According to PBEsol, rhombohedral Sb (space group R-3m) (+1% uniaxial strain along [1-100]) has an orientation-averaged ρλ product of 68.82 10⁻¹⁶ Ω m², a ΔE vs. the undeformed cell of 0.539 meV atom⁻¹ and a uniaxial normal stress (compression negative) of 0.570 GPa.
According to r²SCAN, tetragonal RuMoTi2 (space group P4/mmm, tetragonal) has an orientation-averaged ρλ product of 6.943 10⁻¹⁶ Ω m², a basal-plane ρλ of 6.334 10⁻¹⁶ Ω m², a ρλ figure of merit for c-axis transport of 8.594 10⁻¹⁶ Ω m², an isotropic Poisson ratio (VRH) of 0.327, a longitudinal sound velocity vl (polycrystalline) of 6.198 km s⁻¹ and a speed of sound (shear waves, polycrystal) of 3.145 km s⁻¹.